r2SCAN molecular dynamics predicts that the recoil ejection of O from the surface of fluorinated bixbyite In2O3(111), with 10.1 F per nm² (kick along the outward normal to the O atom, which has 4 O-In bonds to the surface and lies 2.36 Å below the highest atom, 1.78 nm² cell at 0 K, one trajectory after a recoil of 8.522 eV) has a normal kinetic energy of the O atom at 5.37 fs of 8.00 eV, a normal kinetic energy of the O atom at 11.05 fs of 6.67 eV, a normal kinetic energy of the O atom at 16.34 fs of 4.90 eV, a normal kinetic energy of the O atom at 24.33 fs of 2.53 eV, a normal kinetic energy of the O atom at 35.29 fs of 1.49 eV and a normal kinetic energy of the O atom at 49.17 fs of 0.87 eV.

r2SCAN molecular dynamics gives the recoil ejection of O from the surface of aminated monoclinic HfO2(001), with 3.8 bridging NH2 and 3.8 bridging OH per nm² (kick along the outward normal to the O atom, which has 2 O-Hf bonds to the surface and lies 1.25 Å below the highest atom, 1.06 nm² cell at 0 K, one trajectory after a recoil of 11.03 eV) a normal kinetic energy of the O atom at 4.78 fs of 9.43 eV, a normal kinetic energy of the O atom at 10.22 fs of 6.53 eV, a normal kinetic energy of the O atom at 15.69 fs of 4.42 eV, a normal kinetic energy of the O atom at 23.75 fs of 2.97 eV, a normal kinetic energy of the O atom at 32.74 fs of 2.18 eV and a normal kinetic energy of the O atom at 43.24 fs of 1.73 eV.